Calculated properties

## protonolysis reaction SnCl4(g) + N2H4(g) → Sn(NH2NH)Cl3(g) + HCl(g)
CCSD(T)//ωB97X-D3(BJ) results
remark: the same calculation in ωB97M-V missed its lab check on activation energies; the saddle lies below the separated products; its basis overbinds saddles with such heavy atoms, so the barrier is probably too low
enthalpic barrier at 298 K from infinitely separated reactants along the singlet reaction path: 51.7 kJ/mol

## P42/nmc tetragonal ZrO2, Ca on 3.12% of cation sites, compensating O vacancies on 1.56% of O sites, in-plane cell vectors of the polar phase's (111) plane scaled by +1% biaxial strain, own orientation of lowest energy, one special quasi-random Zr31CaO63 cell
r2SCAN+rVV10 results
remark: not checked against measurements
ε_∞ (mean): 5.02

## amorphous In-Ga-Zn oxide (In:Ga:Zn = 1:3:6), O atom (bonded to 1 In, 1 Ga and 2 Zn; 2.72 Å from the defect) at interstitial H (charge +1; as a hydroxyl; nearest metals Zn at 2.4 Å, Ga at 2.4 Å, Ga at 2.5 Å, Ga at 2.5 Å and Zn at 2.6 Å)
DFT (r2SCAN) results
remark: such values missed their lab check; a learned potential made the glass; includes a lasting rearrangement of the glass
¹⁷O NMR quadrupolar coupling parameter C_Q: 2.28 MHz
EFG asymmetry parameter η: 0.48

## GaN, layered hexagonal, buckling suppressed by constraint, Sc dopant on 8.33% of cation sites, pinned to the wurtzite polymorph's (0001) surface mesh, biaxial in-plane strain of +1%, cation disorder from a single Ga44Sc4N48 SQS
DFT-LDA results
remark: the same calculation in HSE06 missed its lab check
calculated band gap (counting any defect levels): 2.1 eV

## the gas-phase dissociative ionization e⁻ + MgH(NMe2) → MgH⁺ + NMe2 + 2 e⁻
PBE0-D3(BJ)//ωB97X-D3(BJ) results
remark: not checked against measurements
thermodynamic threshold (T = 0 K): 9.77 eV

## transition state of the gas-phase ligand exchange SiH3N(CH3)2 + Zn(C2H5)2 → SiH3CH2CH3 + Zn(N(CH3)2)(C2H5), on the singlet potential energy surface
ωB97X-D3(BJ) results
r(Si–N) for the bond being broken: 1.89 Å
Si-N Mayer bond order (breaking bond): 0.68
r(Zn–C) for the bond being broken: 2.22 Å
Zn-C Mayer bond order (breaking bond): 0.41
forming Si–C bond length: 2.22 Å
Mayer bond order of the incipient Si···C bond: 0.62

## B4C in No. 8, Si_i defect
G0W0@r2SCAN + r2SCAN relaxation energies results
remark: a lower state may be missing; the guest may have taken a host atom's site; an unsure finite-size correction; the host's gap may be too narrow; not converged with the cell's size; not checked against measurements
transition level ε(2+/0) measured from the VBM: 0.86 eV

## gaseous CoCl2(SMe2)
PBE0-D3(BJ) results
ΔE(BS doublet − quartet): 71.7 kJ/mol

## an O vacancy in a stack of amorphous Al2O3 between W(110) electrodes, 1.3 Å from the electrode's outer plane at interface 2, at a site bonded to 1 Al + 3 W, 8.8×10¹³ per cm²
DFT (r2SCAN) results
remark: one site in one model; not checked against measurements
E_form (E_F = electrode Fermi level, μ referenced to molecular O2): 4.41 eV
E_scav(O), this site → interstitial in the electrode interior (negative = exothermic): 4.72 eV
ΔE(O: this site → nearer interface), negative if favorable: 0.07 eV

## Ni + Cd system (two neutral atoms in free space), lowest potential curve found, separated-atom asymptote set to zero
scalar-relativistic ωB97M-V results
remark: not checked against measurements
potential energy of interaction with the atoms 2.2 Å apart: 0.046 eV
potential energy of interaction with the atoms 2.4 Å apart: -0.364 eV

## Σ5 (210)[001] symmetric tilt grain boundary in fluorite CoSi2
RPBE results
remark: not checked against measurements; may include another fault beside the boundary; a lower structure may exist
grain boundary formation energy: 0.799 J m-2

## AuMe3(PMe3) adsorbed on hydroxylated α-Al2O3(0001), with 15.3 bridging OH per nm², molecular adsorbate, areal density 0.73 nm⁻²
RPBE-D3//r2SCAN+rVV10 results
remark: not checked against measurements
adsorption energy E_ads (negative = exothermic): -1.17 eV